At the HSE level, interstitial N in monoclinic HfO2 in P21/c (net spin 0 μB at charge +3 and 1 μB at charge +2) (remark: such barriers missed their lab check, and real ones can be far lower) shows a Marcus barrier for electron capture in charge state +3 of 2.22 eV.

According to HISS, substitutional Te on the O site in monoclinic ZrO2 (on the O site with 3 Zr neighbours at a mean 2.09 Å, net spin 1 μB at charge +1 and 0 μB at charge 0) (remark: it has rearranged away from the named sites; one charge is never the lowest (negative U); the host also self-traps holes; such barriers missed their lab check, and real ones can be far lower) has an activation barrier for capture of a hole at charge 0, Marcus model of 0.94 eV.

According to HSE, substitutional S on the O site in α-quartz SiO2 (net spin 0 μB at charge +2 and 1 μB at charge +1) (remark: it has rearranged away from the named sites; the same atoms are lower as another defect; one vibration describes it poorly; from an extrapolated curve; such barriers missed their lab check, and real ones can be far lower) has a Marcus barrier for electron capture in charge state +2 of 2.26 eV and an activation barrier for capture of a hole at charge +1, Marcus model of 0.65 eV.

At the HSE level, Si on N's site in wurtzite GaN in P63mc (net spin 1 μB at charge +2 and 2 μB at charge +1, in a metastable form at charge +1) (remark: it has rearranged away from the named sites; one charge is never the lowest (negative U); the same atoms are lower as another defect; such barriers missed their lab check, and real ones can be far lower) shows a Marcus barrier for electron capture in charge state +2 of 0.01 eV, a classical h⁺ capture barrier (CCD curve crossing, q_initial = +1) of 1.72 eV and an activation barrier for capture of a hole at charge +1, Marcus model of 0.91 eV.

At the HSE level, a pair made of an interstitial Cl atom and a substitutional Sb impurity in diamond cubic Si (net spin 1 μB at charge +1 and 0 μB at charge 0, in a metastable form at charge 0) (remark: one charge is never the lowest (negative U); the pair isn't bound at some charges; other motions may carry the capture; one vibration describes it poorly; such barriers missed their lab check, and real ones can be far lower) shows an activation barrier for capture of a hole at charge 0, Marcus model of 0.25 eV.

At the HSE level, interstitial Ga in β-Ga2O3 in C2/m (net spin 1 μB at charge +2 and 0 μB at charge +1) (remark: one charge is never the lowest (negative U); the host also self-traps holes; from an extrapolated curve; such barriers missed their lab check, and real ones can be far lower) shows an activation barrier for capture of a hole at charge +1, Marcus model of 1.29 eV.

At the HSE level, substitutional Zn on the Si site in beta-Si3N4 in P6_3/m, No. 176 (net spin 1 μB at charge -1 and 0 μB at charge -2) (remark: such barriers missed their lab check, and real ones can be far lower) shows an activation barrier for capture of a hole at charge -2, Marcus model of 0.14 eV.

At the HISS level, an interstitial Ag atom in 4H-SiC (net spin 1 μB at charge +2 and 0 μB at charge +1, in a metastable form at charge +1) (remark: such barriers missed their lab check, and real ones can be far lower) shows an activation barrier for capture of a hole at charge +1, Marcus model of 0.16 eV.

According to DD-r²SCAN, a substitutional Ag impurity in α-Ge (net spin 0 μB at charge +1 and 1 μB at charge 0) (remark: the spin is unsure; depends on the cell's size; such barriers missed their lab check, and real ones can be far lower) has a Marcus barrier for electron capture in charge state +1 of 2.24 eV and an activation barrier for capture of a hole at charge 0, Marcus model of 0.01 eV.